Task: estimate the r2SCAN meta-GGA result for InNi2Ti2 in No. 136.
Answer: distance between nearest nickel atoms 2.47 Å, minimum Ti–Ni interatomic distance 2.51 Å and minimum Ni–In interatomic distance 2.72 Å

Task: estimate the r2SCAN+rVV10 result for C14H10ClN3S in No. 2.
Answer: minimum H–N interatomic distance 1.04 Å, minimum C–H interatomic distance 1.08 Å, minimum C–N interatomic distance 1.31 Å, distance between nearest carbon atoms 1.39 Å, minimum C–S interatomic distance 1.68 Å and minimum C–Cl interatomic distance 1.73 Å

Q: What does r2SCAN meta-GGA give for Sn2Sc3Y2 in No. 12?
A: The minimum Sc–Sn interatomic distance is 2.93 Å and the minimum Y–Sn interatomic distance is 3.15 Å.

Q: What does r2SCAN meta-GGA give for Pu2CuAcN4 in No. 63?
A: The minimum Cu–N interatomic distance is 1.99 Å, the minimum Pu–N interatomic distance is 2.26 Å and the minimum Ac–N interatomic distance is 2.61 Å.